First-principles data

CaZrPt2As2 in P63/mmc
functional: r2SCAN meta-GGA
interband ε2 (3 eV): 13
interband ε2 (5 eV): 9.8

sodium yttrium tetrafluoride (NaYF4) in No. 123
functional: r2SCAN meta-GGA
field gradient Vzz (Na): -0.21 ×10²¹ V/m²
field gradient's asymmetry (Na): 0.00
quadrupole coupling size (Na): 0.517 MHz
highest NQR line (Na): 0.259 MHz
field gradient Vzz (Y): 2.27 ×10²¹ V/m²
field gradient's asymmetry (Y): 0.00

Ba2AgF8 in Immm
functional: HSE06 hybrid DFT
calculated least direct gap: 3.14 eV

CsLiMnSe2 in No. 119
functional: r2SCAN+rVV10
mean electron mass: 1.60 electron masses